Simulation summary

One impact of a neutral 15 eV He atom on bare (100) face of W (incident along the normal, on a line that passes 1.27 Å from W at the top and 1.01 Å from W 1.5 Å below the top, slab at 0 K, at the moment of the greatest force on the projectile) was studied in PBEsol on r2SCAN geometries (remark: not checked against measurements; one trajectory, not a mean), where its potential energy (relative to the slab at rest and the projectile far away) equals 12.92 eV.

the H-elimination step cyclo[C(CH2CH3)CH2CH2CH2CH2CH2]* → cyclo[C(CH2CH3)CH2CH2CH2CH2CH]* + H* on an Mo(321) slab was studied in RPBE//rev-vdW-DF2 (remark: not checked against measurements), where its reaction energy (each species adsorbed separately) equals -0.59 eV.

Within HSE06, an O vacancy (charge +1; the missing O was bonded to 3 In; nearest metals In at 1.7 Å, In at 2.1 Å, In at 2.7 Å, In at 3.0 Å and In at 3.5 Å) in a-InGaZnO (In:Ga:Zn = 10:1:1) (remark: not checked against measurements; a learned potential made the glass; the structure isn't a minimum in HSE06) is found to have an energy relative to the mean of the two neighbouring charge states (positive if this form is never stable) of 0.87 eV.

One Cl2 molecule in organosilicate glass (SiCOH) with 25% of its bridges as Si-CH2-Si (Si32C16O48H32 model) (at the bottleneck of one simulation cell, in a ring of 8 Si, 1 C and 7 O atoms, centered 1.9 Å from the nearest atom of the unperturbed glass, shortest contact Cl–H 2.37 Å) was studied in r2SCAN+rVV10 (remark: not checked against measurements; the glass is a bond-switching model; for the intact gas, which may also react with the glass; one of the path's saddles is unconfirmed, so the barrier may be too low), where its barrier to permeation (highest point of the easiest path through the glass, relative to the free gas) equals 3.86 eV, its barrier to diffusion (highest point of the easiest path through the glass, relative to the lowest site) equals 4.38 eV and its zero-point correction to the barrier to permeation equals 0.05 eV.

Within r2SCAN with semicore states, an O atom (bonded to 2 In and 2 Ga at 1.96 to 2.34 Å) in amorphous InGaZnO4 (defect-free, quenched sample 5) (remark: such values missed their lab check; a learned potential made the glass) is found to have a quadrupole coupling C_Q of ¹⁷O of 2.72 MHz.

O interstitial inside the layer of free-standing monolayer 2H-MoTe2 was studied in dielectric-dependent range-separated hybrid r2SCAN (remark: a charge is only barely stable), where its most stable charge with Fermi level in mid gap equals 0.00 e, its highest stable charge equals 1 e and its lowest stable charge equals -1 e.

(cyclopentadienyl)tris(dimethylamido)hafnium adsorbed on a full inhibitor layer of trimethoxy(phenyl)silane (bound by SiPh(OMe)3 + H* → SiC8H11O2* + CH4O; 2.1 per nm²) on amorphous SiO2 with 4.1 OH per nm² (1.45 nm² cell) was studied in rev-vdW-DF2//r2SCAN+rVV10 (remark: not checked against measurements; one patch of a glass that a learned potential made; the slab has a lower form), where its molecular adsorption energy (negative if bound) equals -0.68 eV.

Si in place of one Nb atom 1.2 Å below the Si-terminated NbSi2(10-12) surface (Si relaxes off the site) was studied in RPBE on rescaled rev-vdW-DF2 geometries (remark: the same calculation in rev-vdW-DF2 missed its lab check on pure metals), where its substitution energy (Si taken from solid Si, Nb returned to solid Nb) equals 2.49 eV and its segregation energy (from the like site 4.1 Å deep, negative if this site is favored) equals -1.48 eV.

Within PBE0-D3(BJ), the gas-phase reaction SeH(iPr) → SeH2 + propene is found to have a magnitude of the transition state's imaginary frequency of 690 cm-1, a C-H distance in the transition state (breaking bond) of 1.253 Å, a Se-C distance in the transition state (breaking bond) of 2.837 Å and a Se-H distance in the transition state (forming bond) of 1.854 Å.

An O atom (bonded to 1 In and 2 Ga; to 2 In and 2 Ga without the defect; 3.60 Å from the defect) at interstitial H (charge -1; as a hydroxyl; nearest metals Ga at 2.4 Å, In at 2.6 Å, In at 2.7 Å, Ga at 2.8 Å and Ga at 2.9 Å) in amorphous In-Ga oxide (In:Ga = 1:1) was studied in r2SCAN (remark: not checked against measurements; a learned potential made the glass; the structure isn't a minimum in HSE06; metals trap two of the electrons, and in HSE06 such forms are almost never as stable as charge +1; includes a lasting rearrangement of the glass; without the cell's charged background, about 0.2 eV higher per unit of positive charge; with the core hole its sign may differ), where its initial-state O 1s binding-energy shift (relative to its element's mean in the defect-free film) equals 0.39 eV and its initial-state O 1s binding-energy shift (relative to the same atom without the defect) equals 0.41 eV.

Within ωB97M-V//ωB97X-D3(BJ), the post-reaction complex for the gas-phase ligand metathesis RuCl4 + BH3 → RuHCl3 + BH2Cl (2S+1 = 1) (remark: not checked against measurements; a ground state's spin is unsure) is found to have an enthalpy at 298 K relative to the separated reactants of -117.3 kJ/mol.

Within ωB97M-V/SMD//B3LYP-D4, the second transition state in the aqueous cleavage of the Si-N bond of Si(NH2)3-NHSiH3 (a cluster model of silicon nitride) by HF with H3O⁺ (3 further explicit waters, etchant at 1 mol/L, its parts already together, associative path; at this point: Si-O forms) is found to have a Si-N Wiberg bond order (bond to the leaving group) of 0.75, an intrinsic atomic orbital charge on the central Si of 1.80 e, an intrinsic atomic orbital charge on the leaving N of -1.20 e and a Si-O Wiberg bond order (forming bond) of 0.12.

Within rev-vdW-DF2, the reaction Rh(chd)* → Rh* + chd* on Rh(211) (chd: 1,3-cyclohexadiene) (remark: this method missed its lab check) is found to have an activation barrier from the adsorbed reactant of 0.73 eV.

A barium atom occupying a tungsten lattice site in 2H-WSe2 was studied in G₀W₀@r2SCAN + r2SCAN+rVV10 relaxation energies (remark: not converged with the cell's size; a charge may not be stable; a doubtful quasiparticle; not checked against measurements), where its transition level above valence band (+1/0) equals 0.06 eV.

One H2 molecule in Si40O70 model of amorphous SiOₓ with x = 1.75 (bottleneck of one cell, ring = 7 Si + 6 O, d(bottleneck center–nearest atom) = 2.45 Å in the unperturbed host, guest–host d_min = 2.58 Å for H···O) was studied in r2SCAN+rVV10 (remark: not checked against measurements; the glass is a bond-switching model), where its barrier to permeation (highest point of the easiest path through the glass, relative to the free gas) equals 0.10 eV, its barrier to diffusion (highest point of the easiest path through the glass, relative to the lowest site) equals 0.23 eV and its zero-point correction to the barrier to permeation equals 0.08 eV.

Within r2SCAN+rVV10, wurtzite-type GaN with magnesium substituted on 8.33% and hafnium on 8.33% of the cation sites ((0001)-oriented film at 0% biaxial strain, single Ga40Mg4Hf4N48 special quasirandom structure) (remark: not checked against measurements) is found to have a lattice constant a of 3.229 Å and a lattice constant c of 5.189 Å.

Within a collision-limit estimate on ωB97M(2)//PBE0-D3(BJ), the gas-phase reaction BMe2(iBu) → BMe2 + iBu (remark: not checked against measurements) is found to have a log10 of an upper bound on the high-pressure rate constant in s⁻¹ (200 °C) of -26.8, a log10 of an upper bound on the high-pressure rate constant in s⁻¹ (300 °C) of -18.6 and a log10 of an upper bound on the high-pressure rate constant in s⁻¹ (400 °C) of -12.8.

the process O2CH(g) + e⁻ → HCO(g) + O⁺(g) + 2e⁻ (parent molecule: the neutral radical of the formato ligand) was studied in CCSD(T)//ωB97X-D3(BJ) (remark: not checked against measurements), where its thermochemical threshold energy at 0 K equals 17.63 eV.

dissociative electron attachment to gas-phase As(NCO)3 producing As(NCO)2⁻ and NCO was studied in r2SCAN-D4//ωB97X-D3(BJ) (remark: not checked against measurements), where its thermochemical threshold energy at 0 K equals 1.37 eV.

Within HSE06, a complex of hydrogen in an interstitial position and an oxygen self-interstitial in HfZrO4 (space group Pc) (polar orthorhombic phase, Hf and Zr in alternate (001) planes, charge 0, spin 1/2, about C1 symmetry, nucleus: Hf with 7 O at 2.02 to 2.25 Å, 2.08 Å from the atom with the most spin) (remark: this charge is never the stable one; the isotropic part lacks core polarization) is found to have an isotropic ¹⁷⁷Hf hyperfine coupling a of -23.2 MHz and an axial ¹⁷⁷Hf hyperfine coupling b (A∥ = a + 2b) of -0.57 MHz.

Within r2SCAN on r2SCAN+rVV10 geometries, an O atom (in Cl2HMoO; bonded to Mo) of reacted MoO2Cl2 (split into Cl2HMoO (with H from the slab, on Ge) and O (on Si)) on Si0.5Ge0.5(100)-(2×1), with one H on each dimer atom (coverage 0.82 per nm²) (remark: one random arrangement of the alloy; other products may be lower) is found to have a Bader charge of O (ground state) of -0.74 e.

The reaction N-H* + HfCp(OMe)3 → N-Hf(C5H5)(OMe)2* + MeOH (HfCp(OMe)3 = (cyclopentadienyl)trimethoxohafnium) on amorphous Si3N4 with 4.3 NH2 and 4.3 NH per nm² (1.16 nm² cell) was studied in rev-vdW-DF2//r2SCAN+rVV10 (remark: not checked against measurements; its edge-sharing tetrahedra may be unusually reactive; one patch of a glass that a learned potential made; the slab has a lower form), where its reaction energy (from the separated reactants to the adsorbed products) equals -0.38 eV, its reaction energy (from the separated reactants to the separated products) equals 0.02 eV and its desorption energy of the gaseous product equals 0.40 eV.

the gas-phase dissociation Et2S2⁺ → CH3CH2SSCH2⁺ (rearranged) + CH3 (parent molecule: diethyl disulfide) was studied in ωB97M-V//ωB97X-D3(BJ) (remark: not checked against measurements), where its dissociation energy at 0 K equals 2.39 eV.

Sr-doped antipolar orthorhombic Pbca ZrO2 with 3.12% Sr on the cation sites and 1.56% charge-compensating O vacancies on the O sites (in-plane lattice fixed to the polar phase's (001) plane at 0% biaxial strain, most stable orientation of this phase, one Zr31SrO63 special quasirandom structure) was studied in r2SCAN+rVV10 (remark: not checked against measurements), where its calculated band gap (counting any defect levels) equals 4.2 eV.